Compound	Space group	System	Method	Remark	Result
tetragonal SrY2Cl8	P4/mmm	-	mBEEF	-	E_form -2.57 eV atom⁻¹
hexagonal Sr2Ag2PSb	P-6m2	1.5 GPa	LDA	-	DOS within ~0.2 eV of EF 0.042 states/eV per atom
monoclinic IrSnSe4	P2/m	fixed IrSnS4 cell	rVV10	-	DOS within ~0.2 eV of EF 0.362 states/eV per atom
tetragonal cadmium orthosilicate	I4/mmm	-	r²SCAN	-	modulus of rigidity (Hill average) 82.19 GPa; Young's modulus (Voigt–Reuss–Hill average) 217.3 GPa; second-order elastic constant C11 296.0 GPa; second-order elastic constant C12 149.5 GPa; second-order elastic constant C13 164.2 GPa
tetragonal GeTe3	P4/mmm	-	SCAN+rVV10	-	E_form 0.03 eV atom⁻¹
monoclinic Ga3In3P2Sb4	Cm	-	r²SCAN	-	mass per unit volume 5.312 g/cc; average nearest-neighbor distance ⟨dNN⟩ 2.546 angstrom; unit-cell edge length a 7.451 angstrom; lattice constant b 13.01 angstrom; cell parameter along the c axis 7.518 angstrom; lattice parameter β (conventional cell) 109.0 deg
orthorhombic Ti2Al	Cmcm	-	WC	-	calculated Eg 0.00 eV
cubic IrCo3	Pm-3m	fixed IrPd3 cell	r²SCAN+rVV10	doubtful	DOS within ~0.2 eV of EF 0.845 states/eV per atom
Cu6AgAuZn4	I4/mmm	-	r²SCAN	-	E_form -0.06 eV atom⁻¹
GeBiSbS4	-	sheet	GW (G0W0@r²SCAN)	-	calculated Eg 0.76 eV
orthorhombic Cs2Ag2HfS4	C222	fixed Cs2Na2HfS4 cell	r²SCAN	-	effective mass of electrons 0.39 m_0
tetragonal AlGaTe2	P4/nmm	-1.5% biaxial strain parallel to (001), zero out-of-plane strain	PBEsol	-	strain-induced change in total energy 5.644 meV/atom; mean in-plane stress σ∥ (positive = tensile) -2.484 GPa
orthorhombic V6Al2C	Immm	-	SevenNet-0 (machine-learned potential)	doubtful	lowest Γ-point phonon frequency excluding acoustic modes (imaginary reported as negative) 42.79 cm^-1
orthorhombic Ba2Cu3O5	Cmmm	-	PBEsol	-	DOS within ~0.2 eV of EF 0.334 states/eV per atom
rhombohedral Sn3ZnSe4	R-3m	-	PBEsol	-	E_form -0.41 eV atom⁻¹
monoclinic Cu2InAlO4	P2/m	4.5 GPa	MACE-MPA-0 (machine-learned potential)	-	volume 11.9 Å³/atom
Au9Li	Pmmm	-	PBEsol	without LO-TO splitting	top zone-centre optical mode 324 cm^-1
Ba2OHI	C2/m	-	HSE06	-	calculated Eg 4.19 eV
monoclinic ZnBi2O4	C2/m	-	HSE06	-	calculated Eg (direct) 3.231 eV
hexagonal ZrNi6Zn	P-6m2	-	OFR2	-	magnetic moment 0.06 μ_B/atom
tetragonal Ba3Al2O6	I4/mmm	-	r²SCANh	-	calculated Eg 2.75 eV
rhombohedral Sc3InAlN5	R3m	-	LDA	-	calculated Eg 0.80 eV
MnSbS2Br	C2/m	-	r²SCAN	-	shortest Sb–X distance (X in the first shell) 2.485 angstrom; longest Sb bond length in the first coordination shell 3.030 angstrom
hexagonal Cu3Al	P6_3/mmc	-	HSE06	-	DOS within ~0.2 eV of EF 0.236 states/eV per atom